DFT results

When LiSrTeBr (R3̄m) is calculated with HSE06, the calculated electronic band gap is 3.65 eV.
When C8H10Br2Cl4N6O2Pd (P-1) is calculated with HSE06, the calculated electronic band gap is 3.36 eV.
We ran HSE06 on hexagonal Rb3Sb (P63/mmc) and found that its calculated electronic band gap is 0.65 eV. Experiment gives Rb3Sb (β, cubic) a band gap of 1.0 eV.
When C₁₆H₁₄N₄O₆ (C2/c) is calculated with HSE06, the calculated electronic band gap is 2.34 eV.
We ran HSE06 on Cs2Rb3F5 (C2/m) and found that its calculated electronic band gap is 7.18 eV.
We ran HSE06 on Zr2RuPt3Si4 (P-4m2) and found that its calculated electronic band gap is 0.00 eV.
We ran HSE06 on intermetallic Ca₃Sc₂Bi₄ (C2/m) and found that its calculated electronic band gap is 0.00 eV.
We ran r2SCAN on intermetallic La₂Ag₃ZnGa₄ (P4̄m2) and found that its calculated electronic band gap is 0.00 eV.
When the yttrium scandium carbide Y₂Sc₂C₃ (C2/m) is calculated with HSE06, the calculated electronic band gap is 0.00 eV.
When the manganese indium chloride MnIn₂Cl₄ (Pbam) is calculated with HSE06, the calculated electronic band gap is 1.92 eV.
When intermetallic Mg₅Ni₃ (C2/c) is calculated with r2SCAN, the calculated electronic band gap is 0.00 eV.
When the lithium manganese chromium oxide Li₃Mn₃CrO₈ (C2/m) is calculated with HSE06, the calculated electronic band gap is 2.03 eV.